DFT results

We ran GGA-PBEsol on Ti2PbCaO6 (P4/mmm) (at 4 GPa) and found that its volume is 12 Å^3/atom.

When ordered Ta0.25Nb0.75Co2 (R3m) (+1.5% equibiaxial strain in (0001)) is calculated with GGA-PBEsol, the density of states N(E) averaged over approximately E_F ± 0.4 eV is 1.523 states/eV per atom, the E(ε) − E(0) is 8.707 meV atom⁻¹ and the average in-plane stress (tensile positive) is 7.269 GPa.

We ran PBE+D3(BJ) on LiGaCl4 (C2/m) (+3% uniaxial strain along [010], other dimensions held) and found that its E(ε) − E(0) is 3.479 meV atom⁻¹ and its axial stress under uniaxial loading (tensile positive) is 1.832 GPa.

When TaWS2Se2 (P3m1) (-1.5% biaxial strain in the (0001) plane) is calculated with PBE+D3(BJ), the unit-cell parameter a is 3.239 angstrom, the c lattice constant is 12.39 angstrom, the theoretical density is 8.656 g/cm3, the mean nearest-neighbour distance is 2.470 angstrom, the distance from sulfur to the closest atom in its first coordination shell is 2.415 angstrom and the maximum first-shell S–neighbour separation r_max is 2.442 angstrom.

When ordered Sn0.25Si0.25Ge0.5 (P3m1) (+2% equibiaxial strain in (0001)) is calculated with DFT-LDA, the density of states N(E) averaged over approximately E_F ± 0.2 eV is 0.056 states/eV per atom, the E(ε) − E(0) is 9.039 meV atom⁻¹ and the average in-plane stress (tensile positive) is 2.989 GPa.

We ran GGA-PBE on ordered Cd0.75Zn0.25S (P3m1) (in the Cd3ZnSe4 lattice) and found that its mean nearest-neighbour distance is 2.597 angstrom and its average S-site bond length (4 nearest neighbors) is 2.639 angstrom.

When CuPt-ordered Ga0.5Al0.5As (R3m) (uniaxial [0001] strain of -2.25%, laterally clamped) is calculated with DFT-LDA, the minimum optical phonon frequency ω_min at the Γ point (imaginary modes negative) is 59.68 cm⁻¹.

We ran r2SCAN meta-GGA on TiNb2TaO8 (Pm) (-0.8% biaxial strain in the (010) plane) and found that its unit-cell parameter a is 4.790 angstrom, its b-axis length is 2.978 angstrom, its c lattice constant is 9.610 angstrom, its theoretical density is 6.573 g/cm3, its mean nearest-neighbour distance is 1.965 angstrom and its distance from tantalum to the closest atom in its first coordination shell is 1.988 angstrom.

We ran RPBE on Li2TaNbO6 (R3) (remark: doubtful: it includes the strain energy of another functional's geometry) and found that its E_f is -2.5 eV per atom.

When Co3Pd3FeMn (P2/m) is calculated with MACE-MPA-0 (machine-learned potential), the G_VRH is 73.36 GPa, the VRH-averaged elastic modulus E is 191.6 GPa, the ν_H is 0.306, the longitudinal wave velocity of the polycrystalline aggregate is 5.265 km/s, the speed of sound (shear waves, polycrystal) is 2.785 km/s and the θ_D from the mean sound velocity is 391.0 K.

We ran PET-OMAD-S (machine-learned potential) on TaTiC2 (P4/mmm) and found that its G_VRH is 171.1 GPa, its VRH-averaged elastic modulus E is 423.9 GPa, its c11 is 489.2 GPa, its c12 is 217.1 GPa, its c13 is 100.0 GPa and its c33 is 623.7 GPa.

We ran r2SCAN+SOC on TaHf3C4 (P4/mmm) and found that its density of states N(E) averaged over approximately E_F ± 0.2 eV is 0.168 states/eV per atom.

We ran SevenNet-0 (machine-learned potential) on Cd3SSe2 (I-4m2) (remark: without LO-TO splitting) and found that its top zone-centre optical mode is 239 cm⁻¹.

When B2 MgAg (Pm-3m) is calculated with GGA-PBE, the bulk modulus B is 65 GPa. Experiment gives it a bulk modulus of 65.5 GPa (beta', single crystal, 300 K, from single-crystal elastic constants).

We ran LAK on La2Ge (P63/mmc) and found that its density of states N(E) averaged over approximately E_F ± 0.2 eV is 1.275 states/eV per atom.

We ran GGA-PBE on Ge3ZrO8 (P-4m2) and found that its CBM effective mass is 0.23 m0.